Calculated properties

According to PBEsol, harmonic, Br6 Cs2 Ir1 Tl1 in Fm-3m (element: Cs) has a root-mean-square displacement of Cs along one axis at 298 K by PBEsol of 0.234 Å.